Computed values

compound & symmetry & case & theory & remark & defect formation energy [eV] \\
\hline
B1 lead telluride & - & neutral vacant Pb site (Va_Pb), 32-atom host supercell, Te-rich regime & PET-OMat-S (machine-learned potential) & - & 0.9 \\
Ge8S2Se3Te3 & Pm & neutral Se vacancy (site 2 of 3), 32-atom cell, from the pure elements & r2SCAN+rVV10 & doubtful: it includes the strain energy of another functional's geometry & 2.6 \\
HgMgSeTe & R3m & neutral Mg-on-Te antisite (Mg_Te), 28-atom cell, chemical potentials of the pure elements & MACE-MPA-0+D3(BJ) (machine-learned potential) & - & 0.3 \\
GeSn & P63mc & neutral O at an interstitial site (O_i), 36-atom host supercell, Ge-rich regime & PBEsol & - & -1.4 \\